Formula  Space group  System  Theory  Remark  Result
ordered In₀.₅Ga₀.₅As₀.₅Sb₀.₅  Pmn2₁  neutral Sb-on-As antisite (Sb_{As}), calculated in a cell of 32 atoms  BEEF-vdW  -  calculated energy separation between the highest filled and lowest empty states 0.000 eV
Ag₇Cu₂  C2/m  neutral Cu-on-Ag antisite (Cu_{Ag}) (site 2 of 4), calculated in a cell of 27 atoms  HSE06  doubtful  mean density of states in a window of roughly ±0.4 eV centred on EF 0.217 states/eV per atom
BaCaZn  I4mm  -  PET-OMAD-S (machine-learned potential)  without LO-TO splitting  highest optical phonon frequency at Γ 142 cm^-1
ditantalum silicide  I4/mcm  substitutional Ti impurity at the Ta site (Ti_{Ta}), substitution level 1/16  PET-OMAD-S (machine-learned potential)  -  ΔE_sub -0.3 eV
zinc tin antimonide  I-42d  substitutional Cr impurity at the Sn site (Cr_{Sn}), substitution level 1/8  HSE06  doubtful: it includes the strain energy of another functional's geometry  ΔE_sub 1.6 eV
ScZnSn  Pnma  (010) surface plane, thickness t = 8.6 Å  r²SCAN  -  surface energy σ 1.1 J/m²
CaNi2P4  Fddd  (100) surface, 5.1 Å film  HISS  doubtful: it includes the strain energy of another functional's geometry  surface energy σ 0.9 J/m²
ordered PtS₁.₂₅Te₀.₇₅  Pm  neutral native S interstitial (Sᵢ), relative to the pure elements, supercell of 24 atoms  r²SCAN  doubtful: it includes the strain energy of another functional's geometry  formation enthalpy 1.3 eV
Ta₂WN₃  P3  substitutional Sb impurity at the W site (Sb_{W}), substitution level 1/6  r²SCAN  doubtful  ΔE_sub 3.3 eV
La2Pt2Ge3  P21/m  Si substituting for Ge (3-fold site), 1 in 12  PET-OMat-S (machine-learned potential)  -  ΔE_sub -0.3 eV
AgZn₂Ga  P4/mmm  -  HSE06  -  mean density of states in a window of roughly ±0.2 eV centred on EF 0.224 states/eV per atom
Ca₂AgCu₄As₃  P-4m2  neutral Cu-on-As antisite (Cu_{As}) (4-fold site), relative to the pure elements, supercell of 30 atoms  r2SCAN+D4  -  formation enthalpy 1.4 eV